Computed values

| Formula | Space group | System | Functional | Remark | Result | measured |
|---|---|---|---|---|---|---|
| AuK₃Se₂ | R3̄c, rhombohedral | point defect Se_Au×, 24-atom simulation cell | r²SCAN | - | total magnetic moment per cell 1 Bohr magnetons; largest atomic spin magnetic moment 0.258 Bohr magnetons | - |
| ZrSc₆S₈ | Fm3̄m, cubic | point defect Nᵢ×, 30-atom supercell, referenced to the pure elements | GGA-PBEsol | - | formation enthalpy 1.33 eV | - |
| BeSrAsH (112̄0) | P3m1, trigonal | 4.0 Å thick film | HSE | - | slab thickness between the outermost nuclei 3.970 Å; smallest interatomic separation 1.428 Å | - |
| RbSbF3Br | P-1 | (010) surface, 20.4 Å film | r2SCAN+D4 | - | E_vac − E_CBM 1.92 eV | - |
| Al₅GaPAs₅ | Pmm2, orthorhombic | point defect Al_As× (site 5 of 5), 24-atom supercell, referenced to the pure elements | PBEsol+D3(BJ) | doubtful: it includes the strain energy of another functional's geometry | formation enthalpy 3.62 eV | - |
| ScSb₅Se₃Te₆ | Cm, monoclinic | - | MS1 | - | theoretical smallest valence-to-conduction band gap at the same k-point 0.583 eV | - |
| Ta2Co3Cu3 | Cm | (010) surface, 5.4 Å film | r²SCAN | doubtful: it includes the strain energy of another functional's geometry | specific surface energy 2.74 J/m2 | - |
| Cu₄Ni₃Co | Fmm2, orthorhombic | - | r²SCAN | - | crystal density 9.154 g/cm³; average nearest-neighbour interatomic distance 2.438 Å; a-axis length 4.917 Å; cell length b 8.213 Å; c 8.790 Å; mean Ni–neighbor distance (12 nearest neighbors) 2.504 Å | - |
| SrCa3Pt | Pm-3m | neutral Sr-on-Pt antisite, 40-atom cell | r²SCAN | - | mean radial shift ⟨Δr⟩ of the defect's first neighbours (negative if inward) 0.242 Å; maximum atomic displacement in the host lattice 0.242 Å | - |
| Al₄Co₆RhAg₅ | Fmm2, orthorhombic | - | r²SCAN | doubtful: it relaxed to a cell whose proportions differ from the given one's by over 8% | theoretical band gap 0.00 eV | - |
| Fe₅Mn₆Ge | Cmmm, orthorhombic | - | PET-OMat-S (machine-learned potential) | - | bulk elastic modulus 165 GPa | - |
| A15 CoV₃ | - | point defect W_Co, site fraction 1/8 | r²SCAN | - | density of states within about 0.4 eV of the Fermi energy 0.875 states/eV per atom | - |
| BiZnSrF | P4/nmm, tetragonal | point defect Se_Bi, site fraction 1/8 | r²SCAN | doubtful | substitution energy E_sub -0.92 eV | - |
| Al₂AgSc₂ | P4/mbm, tetragonal | point defect Alᵢ×, 30-atom simulation cell | r²SCAN | - | maximum atomic displacement in the host lattice 1.219 Å | - |
| CrSbSe | P2₁3, cubic | - | r²SCAN | doubtful | effective mass of electrons 1.75 m_e | - |
| Cd₃MgS₃Se (010) | Cm, monoclinic | 6.2 Å thick film | r²SCAN | - | theoretical smallest valence-to-conduction band gap at the same k-point 2.436 eV | - |
| Al₄PbBaS₈ | P422, tetragonal | - | PET-MAD-S 1.6 (machine-learned potential) | - | Voigt–Reuss–Hill shear modulus 22.34 GPa; E_VRH 56.02 GPa; highest phonon frequency at q = 0 for the cell used in the calculation 518.3 cm-1; alloy formation enthalpy from the P4/nbm parent compounds BaAl₂S₄ and PbAl₂S₄ 7.050 meV per atom; Poisson's ratio (Voigt–Reuss–Hill average) 0.254; aggregate compressional wave velocity V_P 4.448 km s⁻¹ | - |
| Ni₂RhFe (100) | I4/mmm, tetragonal | 3.6 Å thick film | HSE12s | - | vacuum work function 4.32 eV | - |
| Y2BiO2 | Fmmm | - | r²SCAN | - | atomic volume 20.2 Å^3/atom | - |
| Cu₃Ge (311) | Pm3̄m, cubic | 4.4 Å thick film | r²SCAN | - | vacuum work function 4.51 eV | Cu3Ge (ε1, orthorhombic, Pmmn): work function 4.47 eV (film, epitaxial on c-plane sapphire, average, calibrated against HOPG, KPFM) |
| Zn₂Pd₈As | Immm, orthorhombic | point defect Zn_Pd× (next to 8 Pd and 4 Zn), 33-atom simulation cell | GGA-PBEsol | - | density of states within about 0.4 eV of the Fermi energy 0.410 states/eV per atom | - |
| CdZnMgS₂Se | Cc, monoclinic | - | PET-MAD-S 1.6 (machine-learned potential) | - | bulk elastic modulus 60 GPa | - |
| Ir₂Mg₂Si | P4/mbm, tetragonal | - | MACE-MPA-0 (machine-learned potential) | - | atomic volume 16.3 Å^3/atom | - |
| FeMn₇ | Fm3̄m, cubic | - | GGA-PBEsol | - | density of states within about 0.4 eV of the Fermi energy 1.404 states/eV per atom; spin polarization near the Fermi level -4.96 %; largest atomic spin magnetic moment 1.142 Bohr magnetons | - |
| RuMoGe | - | (112̄0) thin film, ≈8-Å-thick layer with the outermost Ru substituted by Co, indices in the ordered crystal's lattice basis | HSE | - | vacuum work function 4.53 eV | - |
| Al₉Co₂Y₃ | C2/m, monoclinic | point defect Al_Y× (12-fold site), 28-atom supercell, referenced to the pure elements | TM | doubtful: it includes the strain energy of another functional's geometry | formation enthalpy 2.87 eV | - |
| B2 AlNi | Pm3̄m, cubic | point defect Pt_Al, site fraction 1/16 | AM05 | - | density of states within about 0.4 eV of the Fermi energy 0.444 states/eV per atom | - |
| La6NbO12 | R-3 | (11-20) surface, 10.2 Å film | r2SCAN+D3(BJ)-ATM | - | specific surface energy 1.09 J/m2 | - |
| CdCu₂Nd₂ (110) | Cmmm, orthorhombic | 4.0 Å thick film | GGA-PBEsol | doubtful | density of states within about 0.2 eV of the Fermi energy 3.169 states/eV per atom | - |
| stannite Cu2ZnGeSe4 | I-42m | Mn substituting for Ge, 1 in 4 | r2SCAN+rVV10 | doubtful: the moment doesn't fit the electron count, so bands are partly filled on this k-mesh | total magnetic moment per cell 3.148 Bohr magnetons; largest atomic spin magnetic moment 4.064 Bohr magnetons | - |
| Ga₂Ag₇Au₂ (110) | C2/m, monoclinic | 9.3 Å thick film | r²SCAN | - | density of states within about 0.2 eV of the Fermi energy 0.325 states/eV per atom | - |
| theta-TaN | - | - | MS1 | - | density of states within about 0.4 eV of the Fermi energy 0.043 states/eV per atom | - |